Simulation summary

reactant complex (RC) of the protolysis Ta(CH3)3Cl2(g) + HI(g) → Ta(CH3)3ClI(g) + HCl(g), singlet by ωB97X-D3(BJ) → Ta–Cl distance (bond broken in the reaction) 2.34 Å, MBO(Ta–Cl) for the bond broken during the reaction 1.08, H–I distance (bond broken in the reaction) 1.61 Å, MBO(H–I) for the bond broken during the reaction 0.96, separation of the tantalum and iodine atoms between which the reaction forms a bond 4.32 Å, Mayer bond order of the Ta–I bond formed in the reaction 0.06
gas-phase insertion pathway from Ta(CH3)3Cl2 + SiHCl to Ta(SiHCl2)(CH3)3Cl by ωB97X-D3(BJ) → length of the first reactant's tantalum–chlorine bond undergoing reaction 2.33 Å, Mayer bond order of the first reactant's reacting tantalum–chlorine bond 1.11, Ta Hirshfeld charge (first reactant) 0.68 e
the reactant complex of the gas-phase protolysis Ta(CH3O)3Cl2 + CH3OH → Ta(CH3O)4Cl + HCl, singlet by ωB97X-D3(BJ) → Ta–Cl distance (bond broken in the reaction) 2.43 Å, MBO(Ta–Cl) for the bond broken during the reaction 0.87, H–O distance (bond broken in the reaction) 0.97 Å, MBO(H–O) for the bond broken during the reaction 0.92, separation of the tantalum and oxygen atoms between which the reaction forms a bond 2.28 Å, Mayer bond order of the Ta–O bond formed in the reaction 0.36